With DFT-PBEsol, we obtain for Y3NiCu2Al3 (P-62m) a bulk modulus K of 93 GPa.